Calculations on the (11-20) surface of Li2SrSe2 in P-3m1 (8.6 Å film) with HSE06 yield a calculated energy gap of 3.54 eV.

With r2SCAN, we obtain for substitutional Br on the I site (2-fold site) in CaCs2I4 in I4/mmm (substitution level 1/20) an a of 6.132 Å, a cell length c of 19.15 Å, an average distance from the impurity site to its closest neighbour of 2.835 Å and a ΔV_atom/V_atom of -0.702 %.

With vdW-DF2, we obtain for ScTi2Co3 in P4/mmm a DOS within ~0.2 eV of EF of 0.881 states/eV per atom, a spin polarisation near the Fermi level of 22.41 % and a highest spin moment of any atom of 0.778 μ_B.

With PBEsol, we obtain for PtRh4 (110) in I4/m (film thickness 8.5 Å) a DOS within ~0.2 eV of EF of 1.630 states/eV per atom.

Calculations on Pt2YGe (001) in Pnma (film thickness 8.3 Å) with r2SCAN+SOC yield a surface energy γ of 1.39 J m-2.

Calculations on substitutional Mn on the Rh site in RhRuZrMg in F-43m (substitution level 1/8) with PBEsol yield an a of 6.325 Å, a mean dopant–neighbour distance over the 8 closest atoms of 2.774 Å and a ΔV_atom/V_atom of 0.370 %.

With r2SCAN+D3(BJ)-ATM, we obtain for In2Ba3O4S2 in I4/mmm a hole effective mass (harmonic mean over directions) of 0.611 m0.

Calculations on S substituting for Br (next to 1 Li) in LiSnBr3 in P-1 (1 in 18) with r2SCAN yield a net spin magnetisation per cell of 1 μ_B and a highest spin moment of any atom of 0.231 μ_B.

Calculations on TaLaCa2O6 (010) in C2/m (film thickness 8.8 Å) with PBEsol (remark: doubtful: the cells may differ in a second way, such as a distortion that only some of them made, so their differences needn't come from the stated change) yield an electron affinity χ of 3.61 eV.

With HSE06, we obtain for Cd substituting for In (12-fold site) in Ag7Cu2In3 in Pm (1 in 9) a substitutional energy of 0.07 eV.

With PBEsol, we obtain for a neutral Ir vacancy in In3Ir in Cmcm (24-atom simulation cell) a DOS within ~0.4 eV of EF of 0.371 states/eV per atom.

Calculations on a neutral Ag vacancy in Ba3MgAg2 in P4/mmm (24-atom cell, from the pure elements) with PBEsol+D3(BJ) (remark: doubtful: it includes the strain energy of another functional's geometry) yield a ΔEf of 0.50 eV.

With AM05, we obtain for the (11-20) surface of HgIn4As4Se in R3m (6.5 Å film) an electron affinity χ of 4.23 eV.

With r2SCAN, we obtain for a neutral Sr vacancy (next to 3 Pd) in Sr8Pd5Au in I-4 (28-atom cell, from the pure elements) (remark: doubtful: the cell, or its vacuum, may be too small for this result) a ΔEf of 1.55 eV.

With r2SCAN, we obtain for a neutral Sb vacancy in Cs4Rb2SbBi in P-6m2 (32-atom simulation cell) an average outward displacement of the defect's nearest neighbors of 0.184 Å and a largest host-atom relaxation distance of 0.328 Å.

With r2SCAN, we obtain for Al8GaInP8Sb2 in C2 a formation energy from the elements of -0.56 eV per atom.

With PBEsol, we obtain for BiMg2Ba2AsH2 in P21/m a volume per atom of 23.8 Å³ per atom.

Calculations on a (100)-oriented film of CsHSe (approximately 10 Å thick, indexed in the ordered unit cell, with Na on the outermost Cs sites) with TASK yield an electron affinity χ of 0.31 eV.

With r2SCAN, we obtain for Al2GeSe (110) in I-42d (film thickness 10.1 Å) a mean nearest-neighbour distance of 2.444 Å, a film thickness measured between the outermost atomic centers of 8.947 Å and a minimum nearest-neighbour distance of 2.412 Å.

With HSE06, we obtain for a neutral Pt-on-Fe antisite (next to 4 Co and 10 Fe) in Fe9Co2Pt in P4/mmm (24-atom cell, from the pure elements) (remark: doubtful: it includes the strain energy of another functional's geometry) a ΔEf of -0.36 eV.

Calculations on BaNa4As2 in R-3m with PET-OMAD-S+D3(BJ) (machine-learned potential) yield a C44 of 17.47 GPa, a Poisson's ratio νH in the Hill approximation of 0.228, a polycrystalline P-wave velocity of 3.982 km s⁻¹, a transverse acoustic velocity vT in polycrystalline form of 2.363 km s⁻¹ and a ΘD (elastic) of 267.0 K.

With r2SCANh, we obtain for GeSb2Te4 in R3m (remark: doubtful) a calculated widest DOS gap near the Fermi level EF of 0.516 eV and a calculated highest occupied to lowest unoccupied eigenvalue gap of 0.516 eV.

With BLYP, we obtain for Ag3NaS2 in Fd-3m (remark: doubtful: it includes the strain energy of another functional's geometry) a formation energy from the elements of -0.38 eV per atom.

Calculations on Al6Au2Ba2Si3 in I4mm with HSEsol yield a DOS within ~0.4 eV of EF of 0.264 states/eV per atom.

Calculations on the (010) surface of Pd5Ag in Cmmm (11.7 Å film) with PET-OMat-S (machine-learned potential) yield a surface energy γ of 1.49 J m-2.

Calculations on substitutional Hf on the Ta site (site 2 of 2) in 6R-TaSe2 (Hf doping level: 5.56%) with rVV10 (remark: doubtful: the cells may differ in a second way, such as a distortion that only some of them made, so their differences needn't come from the stated change) yield a DOS within ~0.4 eV of EF of 0.536 states/eV per atom.

Calculations on SnLiAs in R-3m with PBEsol+D3 yield a calculated highest occupied to lowest unoccupied eigenvalue gap of 0.000 eV.

With HSE06, we obtain for Cu10Ag4PtNi in Pm (remark: doubtful: it includes the strain energy of another functional's geometry) a formation energy from the elements of 0.08 eV per atom.

Calculations on Mg2Au9 in C2/m with SevenNet-0 (machine-learned potential) yield a lowest ω_opt(Γ) (< 0 if imaginary) of 36.13 1/cm.

With PBEsol, we obtain for GaZnFe4 (110) in C2/m (film thickness 14.0 Å) a surface energy γ of 2.71 J m-2.

Calculations on Pt4AgPdGe2 in Cm with PET-OMAD-S (machine-learned potential) yield a volume per atom of 15.2 Å³ per atom.

Calculations on the (010) surface of Mg2Pd3Zn4 in C2/m (5.9 Å film) with PBEsol yield a surface energy γ of 1.36 J m-2.